Crystal, System, Method, Remark, min. Mo-C bond distance [Å], Longest Mo–C bond length [Å], Δz above the uppermost heavy atom of the adsorbate-free surface [Å]
clean monoclinic HfO₂(001) surface, "Mo atom (bonded to 6 C) of intact adsorbed Mo(CO)6, θ = 0.95 nm⁻²", r2SCAN+rVV10, "the surface is metastable, as it has a lower form; a bond of the surface opens", 1.93, 2.19, 3.0